{"compound": "rhombohedral Ga4BAs4Sb", "space_group": "#160", "method": "DFT (r2SCAN)", "ΔHf [eV per atom]": -0.17}